Computed values

[HSE06] Tl2MnBr2Cl4 (I4/mmm) (remark: doubtful: it includes the strain energy of another functional's geometry): energy relative to the composition-weighted average of Tl2MnBr6 and Tl2MnCl6 in their Fm-3m forms = -0.202 meV/atom
[LDA] Tl2MnBr4Cl2 (I4/mmm, #139) (remark: doubtful: the cell and its end members may not have kept one structure): energy relative to the composition-weighted average of Tl2MnBr6 and Tl2MnCl6 in their Fm-3m forms = -0.881 meV/atom